Simulation summary

NiPdPt2Si4 in Pm, +1% (001) biaxial strain
functional: PBEsol
density of states within about 0.2 eV of the Fermi level: 0.251 states/eV per atom
energy relative to the unstrained cell: 2.324 meV/atom
mean in-plane stress, positive in tension: 2.721 GPa

CdSiCS in P3m1
functional: r2SCAN
density of states within about 0.2 eV of the Fermi level: 0.391 states/eV per atom
mean Fermi velocity: 2.909 10⁵ m/s